Computed values

Formula & Space group & Theory & Result \\
\hline
Na$_2$CuP & Cmcm, orthorhombic & r²SCAN & change of the gap with temperature near 300 K at a fixed lattice, with r2SCAN's phonons -0.128 meV/K \\
Hg$_5$W$_3$S$_6$ & P31m, trigonal & r²SCAN+rVV10 & density 9.31 g/cm³; energy above competing phases 52 meV/atom; cohesive energy 3.92 eV/atom; states at Fermi level 0.00 per eV per atom \\
Li2Fe2OSe3 & C2 & r²SCAN & formation energy -1.04 eV per atom \\
CaMg$_5$As$_4$ & P$\bar{3}$m1, trigonal & r²SCAN+rVV10 & density 3.48 g/cm³; energy above competing phases 12 meV/atom; cohesive energy 3.30 eV/atom \\